First-principles data

Si0.5Ge0.5(100)-(2×1), with one H on each dimer atom, then modified (added HF: 3.3 per nm²), recoil ejection of GeHSiF3 from the surface, kick along the outward normal to the group GeHSiF3 as a whole, which has 2 Ge-Ge bonds to the surface and whose Ge lies 3.13 Å below the highest atom, 1.22 nm² cell at 0 K, one trajectory after a recoil of 6.279 eV by r2SCAN molecular dynamics => magnetisation integrated within the GeHSiF3 group's atomic spheres at t = 316.3 fs 0.00 Bohr magnetons